Compound  Symmetry  Theory  Remark  ΔEf [eV atom⁻¹]
monoclinic Hg₃Se₄Te₂Zn₃  Cm, #8  r²SCAN  -  -0.4
tetragonal CoGaHf₄  P4/mcc, #124  SevenNet-0 (machine-learned potential)  -  -0.4
Sr2Cu2SnGe3  Amm2  HSE06  doubtful: it includes the strain energy of another functional's geometry  -0.4
orthorhombic BaO₃Pt  Cmcm, #63  r²SCAN  -  -1.6
monoclinic SbScSe₃  P2₁/m, #11  r²SCAN+D3(BJ)  -  -1.1
trigonal As₄TiZr₃  P3m1, #156  PET-OMAD-S (machine-learned potential)  -  -1.2
orthorhombic C₂Si₂TaTi₃  Pmm2, #25  rSCAN  doubtful: it includes the strain energy of another functional's geometry  -0.4
Sr2PdCoSi2  P-4m2  r²SCAN  -  -0.5
monoclinic HgV  P2₁/m, #11  r²SCAN  -  0.3
Y4CoCuPd  P2/m  HSE06  -  -0.3
stillwellite-type BCaO₅P  -  mBEEF  -  -3.0
KHf2PbSe6  C2/c  r²SCAN  -  -1.2